1. polar o-phase (Pca21) ZrO₂ (100) film with 7 layers of metal ions and vacuum on both sides, polar axis c, bare: r²SCAN+rVV10 (remark: not checked against measurements; the k-mesh can miss a band edge) EA (bulk band edge, mean of both faces) 3.42 eV
2. slab model of the tetragonal Hf₀.₅Zr₀.₅O₂ (101) surface (P42/nmc, free-standing, 2 cation layers), indexed on a 3.6 × 3.6 × 5.2 Å cell, Hf and Zr in alternate planes, with 4 H2O taken up on each face per 45 Å² cell: r²SCAN+rVV10 (remark: not checked against measurements; sensitive to the arrangement of H; the k-mesh can miss a band edge) EA (bulk band edge, mean of both faces) 1.15 eV
3. a free-standing (010) film of 6 cation layers cut from monoclinic (P21/c) HfO2, with 3 H2O taken up on each face per 26 Å² cell: r²SCAN+rVV10 (remark: not checked against measurements; some molecules are loosely bound and turn easily; sensitive to the arrangement of H; the k-mesh can miss a band edge) EA (bulk band edge, mean of both faces) 1.15 eV